Calculated properties

Within PBEsol, CaZn2S3 (C2/m) is found to have a transverse speed of sound in a polycrystal of 2.683 km/s and an elastic Debye temperature of 342.4 K.
Within LDA, SnGeSeTe (R3m) (ε_biax = +1% in the (10-10) plane) is found to have a calculated smallest direct gap of 0.430 eV.